Task: estimate the PBEsol ΔSCF on r²SCAN+rVV10 geometries result for an F atom (in ClF; bonded to Cl) of reacted ClF3 (split into ClF (on O) and 2 × F (on Hf)) on clean monoclinic HfO2(001) slab (θ = 0.95 nm⁻²) (remark: its lab check passed, but had no case like this; the surface is metastable, as it has a lower form; other products may be lower; less sure, as electrons probably drifted into a level that the hole pulls down).
Answer: EB(F 1s) (adsorbate-free surface E_vac = 0, calibrated to one experimental line) 689.93 eV